Relaxed structures from a DFT study of Zn(C2H5)2 adsorbed on Mo(110) precovered with 3.6 N(CH3)2 per nm²

They can include metastable forms and reference structures, such as a clean host or a free molecule. Learned potentials proposed many of the starting structures, and made any amorphous part.

A slab (C12H34Mo64N4Zn), relaxed in rev-vdW-DF2 with the first 32 atoms held:
115
Lattice="10.9074 0 0 -3.6358 10.2836 0 0 0 27.5" pbc="T T F"
Mo 0 0 6
Mo 2.727 0 6
Mo 5.454 0 6
Mo 8.181 0 6
Mo -0.909 2.571 6
Mo 1.818 2.571 6
Mo 4.545 2.571 6
Mo 7.272 2.571 6
Mo -1.818 5.142 6
Mo 0.909 5.142 6
Mo 3.636 5.142 6
Mo 6.363 5.142 6
Mo -2.727 7.713 6
Mo 0 7.713 6
Mo 2.727 7.713 6
Mo 5.454 7.713 6
Mo 0.909 1.285 8.226
Mo 3.636 1.285 8.226
Mo 6.363 1.285 8.226
Mo 9.089 1.285 8.226
Mo 0 3.856 8.226
Mo 2.727 3.856 8.226
Mo 5.454 3.856 8.226
Mo 8.181 3.856 8.226
Mo -0.909 6.427 8.226
Mo 1.818 6.427 8.226
Mo 4.545 6.427 8.226
Mo 7.272 6.427 8.226
Mo -1.818 8.998 8.226
Mo 0.909 8.998 8.226
Mo 3.636 8.998 8.226
Mo 6.363 8.998 8.226
Mo 5.451 0.008 10.442
Mo 10.889 0.01 10.428
Mo 1.817 2.561 10.431
Mo 4.541 2.587 10.439
Mo 8.165 7.733 10.45
Mo -0.888 10.275 10.438
Mo 4.562 10.269 10.442
Mo 7.295 2.563 10.477
Mo 9.963 2.59 10.478
Mo 0.921 5.128 10.477
Mo 3.598 5.146 10.477
Mo 6.411 5.128 10.479
Mo 9.044 5.165 10.508
Mo 0.031 7.7 10.48
Mo 2.695 7.72 10.471
Mo 5.49 7.687 10.474
Mo 0.927 1.327 12.549
Mo 6.338 1.274 12.546
Mo 5.476 3.835 12.538
Mo 4.551 6.433 12.517
Mo -1.797 9.005 12.531
Mo 3.647 8.99 12.528
Mo 3.659 1.272 12.574
Mo -0.006 3.886 12.558
Mo -0.933 6.411 12.561
Mo 9.165 1.268 12.664
Mo 2.723 3.919 12.694
Mo 0.868 8.998 12.701
Mo 6.329 9.009 12.675
Mo 8.166 3.796 12.941
Mo 1.84 6.44 12.879
Mo 7.288 6.443 12.934
N 8.711 2.239 14.533
N 1.405 7.975 14.519
N 6.897 8.041 14.523
H 5.299 4.523 14.56
N 7.411 5.004 14.602
H 3.267 4.228 14.656
C 2.583 5.142 14.707
H 3.402 8.78 14.69
H -2.016 8.869 14.679
H 6.694 1.536 14.836
Zn 2.495 1.471 14.883
H -0.227 2.957 14.927
H 3.318 5.895 15.048
H -0.537 7.278 15.019
H 4.993 7.277 15.063
C 6.168 4.588 15.263
H -1.534 5.418 15.286
C 2.51 8.524 15.303
C -2.935 8.689 15.278
C 7.677 1.595 15.355
C 9.886 2.369 15.412
H 0.541 5.132 15.53
C 0.304 7.814 15.484
C 5.816 7.859 15.501
H 7.98 0.569 15.634
H 10.312 1.375 15.656
C 8.367 5.255 15.691
H -3.262 9.669 15.671
H 6.272 3.622 15.775
C 1.564 4.859 15.823
H -0.059 8.802 15.827
H 5.412 8.837 15.832
H 2.2 9.451 15.824
H 5.836 5.328 16.013
H 1.549 3.787 16.071
H 2.868 7.799 16.065
H -2.597 8.074 16.135
H 7.5 2.154 16.296
H 8.065 6.135 16.285
H 9.629 2.861 16.37
H 8.402 4.397 16.385
H 0.636 7.251 16.374
H 6.187 7.34 16.407
H 1.807 5.401 16.754
C 2.554 1.382 16.875
H 4.726 1.637 17.026
H 2.551 0.317 17.165
H 3.821 3.153 17.164
H 1.635 1.822 17.3
C 3.801 2.082 17.43
H 3.868 2.023 18.531

A slab (C12H34Mo64N4Zn), relaxed in rev-vdW-DF2 with the first 32 atoms held:
115
Lattice="10.9074 0 0 -3.6358 10.2836 0 0 0 27.5" pbc="T T F"
Mo 0 0 6
Mo 2.727 0 6
Mo 5.454 0 6
Mo 8.181 0 6
Mo -0.909 2.571 6
Mo 1.818 2.571 6
Mo 4.545 2.571 6
Mo 7.272 2.571 6
Mo -1.818 5.142 6
Mo 0.909 5.142 6
Mo 3.636 5.142 6
Mo 6.363 5.142 6
Mo -2.727 7.713 6
Mo 0 7.713 6
Mo 2.727 7.713 6
Mo 5.454 7.713 6
Mo 0.909 1.285 8.226
Mo 3.636 1.285 8.226
Mo 6.363 1.285 8.226
Mo 9.089 1.285 8.226
Mo 0 3.856 8.226
Mo 2.727 3.856 8.226
Mo 5.454 3.856 8.226
Mo 8.181 3.856 8.226
Mo -0.909 6.427 8.226
Mo 1.818 6.427 8.226
Mo 4.545 6.427 8.226
Mo 7.272 6.427 8.226
Mo -1.818 8.998 8.226
Mo 0.909 8.998 8.226
Mo 3.636 8.998 8.226
Mo 6.363 8.998 8.226
Mo 2.716 0.003 10.446
Mo 5.443 0.001 10.409
Mo 8.159 0.016 10.448
Mo 1.815 2.571 10.442
Mo 10.885 0.023 10.468
Mo -0.894 2.554 10.48
Mo 4.548 2.574 10.477
Mo 7.283 2.559 10.501
Mo 3.634 5.134 10.466
Mo 9.075 5.146 10.454
Mo 0.896 5.154 10.476
Mo 6.355 5.151 10.466
Mo -2.699 7.698 10.472
Mo 0.002 7.71 10.462
Mo 2.738 7.693 10.462
Mo 5.47 7.697 10.47
Mo 0.013 3.879 12.544
Mo 8.121 3.891 12.545
Mo 3.602 9.012 12.542
Mo 6.349 9.027 12.534
Mo 3.648 1.242 12.55
Mo 0.921 1.267 12.648
Mo 1.873 6.44 12.612
Mo -1.811 9.001 12.575
Mo 0.93 9.035 12.578
Mo 6.412 1.306 12.666
Mo 5.346 3.799 12.686
Mo 2.703 3.876 12.654
Mo 7.254 6.383 12.68
Mo 4.58 6.482 12.688
Mo -0.918 6.435 12.792
Mo 9.145 1.221 12.89
N 7.604 1.297 14.492
N -0.138 1.427 14.513
N 3.84 3.575 14.471
N 5.977 6.586 14.463
H 4.251 1.435 14.573
H -1.878 5.654 14.609
H 5.8 8.73 14.63
H -0.543 3.533 14.674
H 7.93 3.389 14.837
Zn 0.173 7.792 14.765
H 3.636 9.485 14.839
H -3.182 9.721 14.972
H 5.995 4.545 15.052
H 3.543 5.597 15.112
C 3.844 2.292 15.179
C -0.099 2.687 15.253
C -1.326 6.399 15.251
C 5.948 7.818 15.251
C 7.422 0.151 15.391
C 7.594 2.473 15.366
C 0.265 0.393 15.482
H 0.931 2.951 15.546
C 3.39 4.569 15.474
C 6.225 5.533 15.465
H 2.846 2.021 15.569
H -2.1 7.114 15.574
H 2.313 4.453 15.691
H 6.584 2.674 15.766
H 7.276 5.545 15.803
H 6.874 7.938 15.845
H 6.524 0.292 16.018
H 1.202 0.682 15.996
H 4.54 2.316 16.044
H 5.09 7.815 15.953
H 8.292 0.018 16.063
H 8.268 2.325 16.23
H -0.699 2.637 16.181
H 0.184 5.136 16.237
H 1.001 9.807 16.177
H 10.399 0.245 16.262
H 3.93 4.429 16.43
H 5.598 5.701 16.358
H 2.821 7.971 16.404
C 0.776 8.757 16.416
C -0.757 5.657 16.468
H -1.463 4.906 16.872
C 1.966 8.073 17.093
H -0.105 8.768 17.084
H -0.543 6.364 17.283
H 1.714 7.054 17.427
H 2.326 8.623 17.983

A slab (C12H34Mo64N4Zn), relaxed in rev-vdW-DF2 with the first 32 atoms held:
115
Lattice="10.9074 0 0 -3.6358 10.2836 0 0 0 27.5" pbc="T T F"
Mo 0 0 6
Mo 2.727 0 6
Mo 5.454 0 6
Mo 8.181 0 6
Mo -0.909 2.571 6
Mo 1.818 2.571 6
Mo 4.545 2.571 6
Mo 7.272 2.571 6
Mo -1.818 5.142 6
Mo 0.909 5.142 6
Mo 3.636 5.142 6
Mo 6.363 5.142 6
Mo -2.727 7.713 6
Mo 0 7.713 6
Mo 2.727 7.713 6
Mo 5.454 7.713 6
Mo 0.909 1.285 8.226
Mo 3.636 1.285 8.226
Mo 6.363 1.285 8.226
Mo 9.089 1.285 8.226
Mo 0 3.856 8.226
Mo 2.727 3.856 8.226
Mo 5.454 3.856 8.226
Mo 8.181 3.856 8.226
Mo -0.909 6.427 8.226
Mo 1.818 6.427 8.226
Mo 4.545 6.427 8.226
Mo 7.272 6.427 8.226
Mo -1.818 8.998 8.226
Mo 0.909 8.998 8.226
Mo 3.636 8.998 8.226
Mo 6.363 8.998 8.226
Mo 0.001 0.002 10.425
Mo 2.737 0 10.447
Mo 8.184 0.002 10.448
Mo 1.81 2.564 10.44
Mo 4.546 2.576 10.434
Mo 3.621 5.128 10.449
Mo -2.706 7.718 10.444
Mo 1.835 10.278 10.44
Mo 7.286 2.557 10.489
Mo 9.961 2.598 10.488
Mo 0.89 5.15 10.489
Mo 6.386 5.14 10.498
Mo 9.069 5.154 10.469
Mo -0.003 7.713 10.478
Mo 2.74 7.711 10.459
Mo 5.457 7.694 10.481
Mo 5.433 3.86 12.542
Mo 0.981 8.967 12.547
Mo 6.423 9.004 12.521
Mo 0.917 1.287 12.569
Mo 3.639 1.304 12.568
Mo 6.341 1.256 12.568
Mo 9.13 1.279 12.649
Mo -0.069 3.908 12.568
Mo 2.743 3.858 12.645
Mo 1.815 6.311 12.664
Mo 7.283 6.328 12.7
Mo -0.897 6.525 12.715
Mo 4.555 6.537 12.678
Mo -1.835 9.028 12.664
Mo 3.616 8.986 12.673
Mo 8.17 3.803 12.905
N 8.561 2.191 14.521
H 5.197 4.594 14.489
N 7.341 5.063 14.545
N 4.311 8.001 14.493
N -1.093 8.106 14.476
C 2.39 5.117 14.621
H 6.388 8.687 14.561
H 1.013 8.767 14.551
H 6.433 1.804 14.671
H 2.77 4.035 14.667
Zn 2.322 1.707 14.848
H 3.266 5.631 15.039
H -0.338 2.626 15.056
C 0.063 8.7 15.146
C 7.394 1.664 15.235
C 6.059 4.761 15.191
H 2.368 7.489 15.161
H 7.903 7.558 15.178
C 5.499 8.471 15.199
H -1.625 5.48 15.312
H 0.459 4.429 15.375
H 7.511 0.597 15.491
C 9.682 2.135 15.479
C -2.138 8.13 15.514
H -0.16 9.717 15.518
C 1.241 5.158 15.636
C 3.296 7.902 15.556
H 9.964 1.089 15.707
C 8.294 5.159 15.665
H 0.742 6.137 15.659
H -2.452 9.169 15.739
H 5.715 5.619 15.805
H 5.293 9.394 15.774
H 6.118 3.884 15.856
H 5.868 7.709 15.917
H 0.38 8.085 16.013
H 3.083 8.897 15.993
H 7.219 2.211 16.184
H 8.393 4.185 16.164
H 9.427 2.62 16.442
H 7.929 5.868 16.429
H 3.649 7.251 16.383
H -1.754 7.688 16.454
H 1.589 4.934 16.663
C 2.316 1.877 16.835
H 3.736 3.544 16.974
H 4.495 1.949 17.079
H 1.431 2.465 17.132
H 2.181 0.871 17.27
C 3.599 2.523 17.369
H 3.609 2.601 18.471

A slab (C12H34Mo64N4Zn), relaxed in rev-vdW-DF2 with the first 32 atoms held:
115
Lattice="10.9074 0 0 -3.6358 10.2836 0 0 0 27.5" pbc="T T F"
Mo 0 0 6
Mo 2.727 0 6
Mo 5.454 0 6
Mo 8.181 0 6
Mo -0.909 2.571 6
Mo 1.818 2.571 6
Mo 4.545 2.571 6
Mo 7.272 2.571 6
Mo -1.818 5.142 6
Mo 0.909 5.142 6
Mo 3.636 5.142 6
Mo 6.363 5.142 6
Mo -2.727 7.713 6
Mo 0 7.713 6
Mo 2.727 7.713 6
Mo 5.454 7.713 6
Mo 0.909 1.285 8.226
Mo 3.636 1.285 8.226
Mo 6.363 1.285 8.226
Mo 9.089 1.285 8.226
Mo 0 3.856 8.226
Mo 2.727 3.856 8.226
Mo 5.454 3.856 8.226
Mo 8.181 3.856 8.226
Mo -0.909 6.427 8.226
Mo 1.818 6.427 8.226
Mo 4.545 6.427 8.226
Mo 7.272 6.427 8.226
Mo -1.818 8.998 8.226
Mo 0.909 8.998 8.226
Mo 3.636 8.998 8.226
Mo 6.363 8.998 8.226
Mo 10.895 0.015 10.441
Mo 6.36 5.142 10.444
Mo 3.635 5.155 10.441
Mo -2.721 7.717 10.405
Mo 5.47 7.689 10.44
Mo -0.906 10.27 10.414
Mo 5.426 0.025 10.469
Mo 8.152 0.025 10.488
Mo -0.909 2.571 10.451
Mo 1.827 2.573 10.484
Mo 4.55 2.553 10.492
Mo 7.294 2.56 10.497
Mo 0.925 5.124 10.482
Mo 9.08 5.149 10.483
Mo 0.015 7.7 10.458
Mo 2.715 7.724 10.472
Mo 5.417 3.871 12.52
Mo -1.794 8.99 12.533
Mo 3.647 9.023 12.537
Mo 0.894 1.249 12.563
Mo 8.214 3.865 12.562
Mo -0.956 6.426 12.558
Mo 4.549 6.417 12.578
Mo 6.374 8.989 12.56
Mo 9.092 1.245 12.695
Mo 3.732 1.28 12.681
Mo 0.02 3.849 12.688
Mo 2.64 3.871 12.703
Mo 1.831 6.467 12.667
Mo 0.867 8.974 12.678
Mo 7.242 6.449 12.808
Mo 6.388 1.312 12.91
N 7.95 1.385 14.529
N 4.851 1.704 14.513
N 1.312 3.546 14.474
N 1.234 7.688 14.465
H 1.617 1.401 14.562
H 5.408 3.821 14.607
H 7.856 3.52 14.719
H -0.783 6.929 14.755
Zn -3.227 9.449 14.834
H 3.282 8.05 14.863
C 7.01 6.209 15.019
H 4.477 9.603 14.979
C 4.806 3.033 15.138
H 1.234 5.554 15.053
H 4.805 6.126 15.098
C 1.288 2.274 15.19
H 1.056 10 15.171
C 8.082 2.612 15.316
H 3.781 3.425 15.265
H 7.245 5.17 15.297
C 0.014 7.508 15.279
C 2.348 7.853 15.413
C 8.144 0.291 15.489
C 1.174 4.569 15.516
H 7.81 6.815 15.479
C 4.648 0.726 15.591
H 0.3 2.068 15.642
C 5.665 6.587 15.64
H 5.504 7.676 15.611
H -0.439 8.472 15.563
H 9.102 2.72 15.73
H 9.135 0.372 15.972
H 2.035 2.264 16.011
H 2.514 6.93 16.001
H 3.662 0.858 16.073
H 5.283 3.013 16.138
H 0.209 4.473 16.053
H 2.17 8.674 16.13
H 7.37 2.633 16.164
H 0.231 6.95 16.21
H 7.381 0.314 16.29
H 1.986 4.474 16.267
H 5.417 0.832 16.38
H 5.568 6.258 16.695
C -2.739 9.431 16.782
H -1.834 10.058 16.876
H -2.412 8.395 16.978
H 10.469 0.617 17.726
H 6.221 9.237 17.775
C 7.137 9.847 17.834
H -3.377 9.735 18.86

A slab (C12H34Mo64N4Zn), relaxed in rev-vdW-DF2 with the first 32 atoms held:
115
Lattice="10.9074 0 0 -3.6358 10.2836 0 0 0 27.5" pbc="T T F"
Mo 0 0 6
Mo 2.727 0 6
Mo 5.454 0 6
Mo 8.181 0 6
Mo -0.909 2.571 6
Mo 1.818 2.571 6
Mo 4.545 2.571 6
Mo 7.272 2.571 6
Mo -1.818 5.142 6
Mo 0.909 5.142 6
Mo 3.636 5.142 6
Mo 6.363 5.142 6
Mo -2.727 7.713 6
Mo 0 7.713 6
Mo 2.727 7.713 6
Mo 5.454 7.713 6
Mo 0.909 1.285 8.226
Mo 3.636 1.285 8.226
Mo 6.363 1.285 8.226
Mo 9.089 1.285 8.226
Mo 0 3.856 8.226
Mo 2.727 3.856 8.226
Mo 5.454 3.856 8.226
Mo 8.181 3.856 8.226
Mo -0.909 6.427 8.226
Mo 1.818 6.427 8.226
Mo 4.545 6.427 8.226
Mo 7.272 6.427 8.226
Mo -1.818 8.998 8.226
Mo 0.909 8.998 8.226
Mo 3.636 8.998 8.226
Mo 6.363 8.998 8.226
Mo 0.911 5.139 10.45
Mo -2.723 7.712 10.449
Mo 4.547 10.281 10.449
Mo -0.904 2.577 10.485
Mo 1.804 2.592 10.459
Mo 4.548 2.569 10.45
Mo 7.247 2.577 10.458
Mo -1.809 5.127 10.47
Mo 3.653 5.138 10.469
Mo 6.358 5.135 10.481
Mo -0.024 7.719 10.459
Mo 2.731 7.719 10.482
Mo 5.44 7.733 10.457
Mo -3.619 10.281 10.471
Mo -0.914 10.278 10.484
Mo 1.826 10.269 10.47
Mo 9.068 1.249 12.548
Mo 3.665 1.319 12.55
Mo 1.798 6.387 12.547
Mo 7.301 6.459 12.545
Mo 6.354 1.347 12.571
Mo 2.667 3.84 12.571
Mo -0.916 6.488 12.57
Mo 6.303 8.986 12.568
Mo 0.865 1.231 12.706
Mo -0.013 3.764 12.701
Mo 5.539 3.901 12.701
Mo 8.211 3.921 12.699
Mo 4.496 6.38 12.695
Mo 3.623 8.903 12.698
Mo -1.737 9.039 12.701
Mo 0.94 9.062 12.7
N -1.351 3.877 14.457
N 5.002 5.138 14.458
N 2.295 9.011 14.459
N -2.303 10.239 14.469
H 3.261 0.821 14.836
H 6.103 0.858 14.773
H 9.301 1.767 14.791
H 3.033 4.315 14.787
H -1.212 6.009 14.778
H 6.929 6.033 14.787
H 2.094 6.898 14.804
H 6.628 9.407 14.764
C 9.485 2.71 15.35
C 3.951 4.615 15.339
C -1.2 5.047 15.337
C 6.072 5.608 15.35
C -3.37 9.708 15.332
C 2.444 10.181 15.334
C 2.401 0.385 15.383
C 2.211 7.852 15.36
H -0.479 2.571 15.91
H 4.315 3.724 15.891
H -0.251 4.998 15.903
H -3.018 8.823 15.896
H 3.379 10.118 15.924
H 6.478 4.78 15.964
H 5.698 6.403 16.027
H 3.13 7.753 15.972
H 1.341 7.945 16.042
H -0.843 9.817 15.975
H 1.594 10.266 16.04
H 10.826 0.187 16.059
H 2.025 1.159 16.085
H 8.655 2.822 16.076
H 8.872 5.113 16.063
H 3.624 5.374 16.077
H 1.473 3.605 16.747
H 6.188 2.392 16.795
C 1.657 3.655 17.836
C 6.267 2.369 17.894
H 7.17 1.782 18.139
H 1.803 4.726 18.064
H 4.872 0.734 18.248
Zn 3.341 2.728 18.171
H 6.458 3.404 18.221
H 0.251 2.052 18.377
H -0.48 3.665 18.372
C 5.007 1.787 18.551
C 0.446 3.112 18.609
H 5.13 1.765 19.648
H 0.591 3.18 19.698

A slab (C12H34Mo64N4Zn), relaxed in rev-vdW-DF2 with the first 32 atoms held:
115
Lattice="10.9074 0 0 -3.6358 10.2836 0 0 0 27.5" pbc="T T F"
Mo 0 0 6
Mo 2.727 0 6
Mo 5.454 0 6
Mo 8.181 0 6
Mo -0.909 2.571 6
Mo 1.818 2.571 6
Mo 4.545 2.571 6
Mo 7.272 2.571 6
Mo -1.818 5.142 6
Mo 0.909 5.142 6
Mo 3.636 5.142 6
Mo 6.363 5.142 6
Mo -2.727 7.713 6
Mo 0 7.713 6
Mo 2.727 7.713 6
Mo 5.454 7.713 6
Mo 0.909 1.285 8.226
Mo 3.636 1.285 8.226
Mo 6.363 1.285 8.226
Mo 9.089 1.285 8.226
Mo 0 3.856 8.226
Mo 2.727 3.856 8.226
Mo 5.454 3.856 8.226
Mo 8.181 3.856 8.226
Mo -0.909 6.427 8.226
Mo 1.818 6.427 8.226
Mo 4.545 6.427 8.226
Mo 7.272 6.427 8.226
Mo -1.818 8.998 8.226
Mo 0.909 8.998 8.226
Mo 3.636 8.998 8.226
Mo 6.363 8.998 8.226
Mo 8.168 0.017 10.432
Mo 4.564 2.578 10.449
Mo 0.886 5.134 10.412
Mo 1.817 10.272 10.432
Mo 2.726 0.005 10.465
Mo -0.892 2.557 10.472
Mo 1.8 2.566 10.461
Mo 7.25 2.591 10.455
Mo 3.628 5.142 10.463
Mo 6.317 5.179 10.507
Mo 9.079 5.15 10.485
Mo -2.714 7.695 10.465
Mo -0.003 7.696 10.47
Mo 2.737 7.687 10.472
Mo 5.463 7.684 10.5
Mo -3.622 10.27 10.46
Mo 9.069 1.289 12.527
Mo 2.729 3.865 12.525
Mo 8.166 3.892 12.549
Mo 6.356 9.043 12.541
Mo 3.602 9.084 12.524
Mo 3.619 1.266 12.577
Mo 1.86 6.473 12.608
Mo 0.895 9.047 12.608
Mo 0.997 1.275 12.737
Mo 6.369 1.345 12.665
Mo -0.06 3.768 12.67
Mo 5.402 3.844 12.695
Mo -0.852 6.381 12.667
Mo -1.846 8.953 12.676
Mo 7.253 6.459 12.791
Mo 4.541 6.464 12.888
C -1.924 7.195 14.426
N 0.365 2.5 14.454
N 5.965 2.563 14.464
H -0.046 5.951 14.532
N 2.927 6.9 14.469
N 5.932 6.774 14.561
H 5.781 8.946 14.623
H 3.352 9.066 14.56
H 9.422 1.413 14.702
H -2.007 8.299 14.701
H 1.584 8.605 14.749
H 3.951 2.017 14.849
H 7.98 3.245 14.774
H 8.025 6.767 14.778
Zn -0.95 10.269 14.792
H 2.222 3.435 14.864
C 2.645 8.257 14.927
H 5.84 4.762 15.172
C -0.795 6.534 15.194
C 10.236 1.891 15.288
C 7.15 2.739 15.311
C 5.953 8.055 15.277
C 4.897 2.192 15.396
C 1.355 3.017 15.4
H 3.284 5.02 15.36
C 6.054 5.743 15.606
C 2.838 5.987 15.619
H 7.526 1.763 15.669
H -0.167 7.267 15.723
H 6.902 8.205 15.825
H -0.238 1.087 15.916
H -1.159 5.763 15.894
H 1.792 5.826 15.933
H 5.158 1.279 15.963
H 9.759 2.637 15.955
H 0.913 3.815 16.029
H 7.071 5.726 16.05
H 5.132 8.104 16.019
H 2.774 8.357 16.026
H 1.733 2.221 16.072
H 4.696 3.004 16.128
H 6.919 3.35 16.206
H 5.352 5.934 16.436
H 3.379 6.397 16.492
C -0.708 10.036 16.776
H 0.233 9.475 16.93
H 3.108 0.754 17.204
H -2.027 8.324 17.167
H -2.805 9.896 17.404
C -1.854 9.352 17.526
H -1.665 9.28 18.612

A slab (C12H34Mo64N4Zn), relaxed in rev-vdW-DF2 with the first 32 atoms held:
115
Lattice="10.9074 0 0 -3.6358 10.2836 0 0 0 32.5" pbc="T T F"
Mo 0 0 6
Mo 2.727 0 6
Mo 5.454 0 6
Mo 8.181 0 6
Mo -0.909 2.571 6
Mo 1.818 2.571 6
Mo 4.545 2.571 6
Mo 7.272 2.571 6
Mo -1.818 5.142 6
Mo 0.909 5.142 6
Mo 3.636 5.142 6
Mo 6.363 5.142 6
Mo -2.727 7.713 6
Mo 0 7.713 6
Mo 2.727 7.713 6
Mo 5.454 7.713 6
Mo 0.909 1.285 8.227
Mo 3.636 1.285 8.227
Mo 6.363 1.285 8.227
Mo 9.089 1.285 8.227
Mo 0 3.856 8.227
Mo 2.727 3.856 8.227
Mo 5.454 3.856 8.227
Mo 8.181 3.856 8.227
Mo -0.909 6.427 8.227
Mo 1.818 6.427 8.227
Mo 4.545 6.427 8.227
Mo 7.272 6.427 8.227
Mo -1.818 8.998 8.227
Mo 0.909 8.998 8.227
Mo 3.636 8.998 8.227
Mo 6.363 8.998 8.227
Mo 0.911 5.139 10.45
Mo -2.724 7.712 10.45
Mo 4.547 10.281 10.45
Mo -0.904 2.577 10.484
Mo 1.803 2.592 10.458
Mo 4.548 2.57 10.45
Mo 7.247 2.577 10.458
Mo -1.809 5.127 10.471
Mo 3.653 5.139 10.471
Mo 6.358 5.135 10.484
Mo -0.025 7.719 10.458
Mo 2.731 7.719 10.484
Mo 5.439 7.734 10.458
Mo -3.619 10.281 10.47
Mo -0.914 10.277 10.484
Mo 1.827 10.268 10.47
Mo 9.069 1.248 12.547
Mo 3.664 1.318 12.546
Mo 1.797 6.39 12.547
Mo 7.3 6.459 12.547
Mo 6.356 1.348 12.57
Mo 2.667 3.842 12.57
Mo -0.915 6.489 12.571
Mo 6.302 8.984 12.571
Mo 0.86 1.231 12.705
Mo -0.012 3.766 12.701
Mo 5.536 3.898 12.7
Mo 8.216 3.921 12.704
Mo 4.495 6.374 12.703
Mo 3.623 8.907 12.701
Mo -1.737 9.039 12.7
Mo 0.943 9.063 12.703
N -1.337 3.895 14.466
N 4.975 5.107 14.464
N 2.296 9.033 14.466
N -2.297 10.245 14.465
H 3.265 0.838 14.818
H 6.067 0.886 14.77
H 9.382 1.788 14.822
H 3.009 4.257 14.767
H -1.202 6.034 14.768
H 6.894 6.001 14.823
H 2.109 6.924 14.818
H 6.642 9.4 14.772
C 3.917 4.568 15.331
C -1.186 5.074 15.333
C -3.353 9.705 15.334
C 2.449 10.21 15.334
C 2.409 0.402 15.372
C 9.503 2.742 15.375
C 6.039 5.559 15.373
C 2.226 7.878 15.372
H 4.279 3.687 15.895
H -0.234 5.032 15.896
H -2.992 8.82 15.892
H 3.403 10.166 15.893
H -0.477 2.648 15.976
H 6.443 4.716 15.971
H 3.152 7.784 15.976
H -0.826 9.838 15.965
H -0.061 0.179 16.068
H 2.037 1.177 16.073
H 8.642 2.836 16.067
H 8.888 5.148 16.061
H 3.568 5.329 16.059
H 5.657 6.332 16.07
H 1.362 7.969 16.062
H 1.618 10.282 16.065
H 7.696 7.072 17.651
H -0.817 6.786 18.434
C 7.929 6.786 18.692
H 7.811 5.693 18.754
H -1.466 8.326 18.984
C -1.568 7.234 19.109
H 7.149 7.231 19.328
Zn -1.055 6.786 20.939
H 0.364 5.654 22.666
C -0.497 6.339 22.751
H -1.3 5.75 23.225
H 0.675 8.148 23.193
C -0.129 7.54 23.636
H -0.987 8.211 23.795
H 0.221 7.223 24.632

A slab (C12H34Mo64N4Zn), relaxed in rev-vdW-DF2 with the first 32 atoms held:
115
Lattice="10.9074 0 0 -3.6358 10.2836 0 0 0 32.5" pbc="T T F"
Mo 0 0 6
Mo 2.727 0 6
Mo 5.454 0 6
Mo 8.181 0 6
Mo -0.909 2.571 6
Mo 1.818 2.571 6
Mo 4.545 2.571 6
Mo 7.272 2.571 6
Mo -1.818 5.142 6
Mo 0.909 5.142 6
Mo 3.636 5.142 6
Mo 6.363 5.142 6
Mo -2.727 7.713 6
Mo 0 7.713 6
Mo 2.727 7.713 6
Mo 5.454 7.713 6
Mo 0.909 1.285 8.227
Mo 3.636 1.285 8.227
Mo 6.363 1.285 8.227
Mo 9.089 1.285 8.227
Mo 0 3.856 8.227
Mo 2.727 3.856 8.227
Mo 5.454 3.856 8.227
Mo 8.181 3.856 8.227
Mo -0.909 6.427 8.227
Mo 1.818 6.427 8.227
Mo 4.545 6.427 8.227
Mo 7.272 6.427 8.227
Mo -1.818 8.998 8.227
Mo 0.909 8.998 8.227
Mo 3.636 8.998 8.227
Mo 6.363 8.998 8.227
Mo 4.548 2.568 10.449
Mo 0.912 5.139 10.449
Mo -2.723 7.71 10.45
Mo 4.549 10.28 10.449
Mo -0.905 2.578 10.483
Mo 1.802 2.59 10.458
Mo 7.247 2.579 10.459
Mo -1.808 5.127 10.471
Mo 3.652 5.137 10.47
Mo 6.358 5.136 10.484
Mo -0.025 7.72 10.459
Mo 2.731 7.719 10.483
Mo 5.438 7.732 10.458
Mo -3.619 10.279 10.471
Mo -0.914 10.277 10.484
Mo 1.828 10.269 10.47
Mo 9.069 1.247 12.546
Mo 3.665 1.316 12.546
Mo 1.797 6.39 12.546
Mo 7.3 6.459 12.547
Mo 6.356 1.346 12.571
Mo 2.666 3.842 12.571
Mo -0.916 6.488 12.571
Mo 6.302 8.983 12.572
Mo 0.858 1.23 12.702
Mo -0.012 3.765 12.701
Mo 5.536 3.896 12.7
Mo 8.215 3.923 12.703
Mo 4.495 6.372 12.702
Mo 3.625 8.907 12.7
Mo -1.736 9.039 12.701
Mo 0.944 9.064 12.703
N -1.339 3.888 14.465
N 4.972 5.102 14.462
N 2.3 9.028 14.464
N -2.292 10.25 14.464
H 3.264 0.861 14.813
H 6.103 0.878 14.77
H 9.372 1.779 14.815
H 3.015 4.223 14.752
H -1.171 6.022 14.77
H 6.889 5.992 14.824
H 2.11 6.918 14.813
H 6.663 9.37 14.771
C 3.912 4.557 15.322
C -1.185 5.063 15.335
C -3.347 9.71 15.335
C 2.456 10.203 15.335
C 2.406 0.43 15.369
C 9.49 2.732 15.371
C 6.032 5.555 15.376
C 2.226 7.871 15.369
H 4.281 3.687 15.9
H -0.242 5.003 15.914
H -2.972 8.845 15.917
H 3.4 10.143 15.911
H 10.828 0.193 16.047
H -0.495 2.636 15.979
H 6.432 4.715 15.978
H 8.879 5.151 16.05
H 3.539 5.317 16.038
H 3.149 7.776 15.976
H -0.829 9.879 15.979
H 5.25 0.006 16.052
H 2.026 1.217 16.052
H 8.623 2.828 16.056
H 5.65 6.334 16.067
H 1.36 7.963 16.055
H 4.918 4.778 18.234
H 7.139 3.935 19.144
H 4.678 3.287 19.158
C 4.999 4.337 19.241
C 6.425 4.458 19.803
H 6.743 5.515 19.807
H 4.261 4.85 19.876
Zn 6.636 3.766 21.614
H 6.602 1.997 23.406
C 6.802 3.082 23.43
H 7.856 3.185 23.738
H 4.819 3.649 24.194
C 5.881 3.766 24.454
H 6.077 4.846 24.525
H 6.013 3.349 25.466
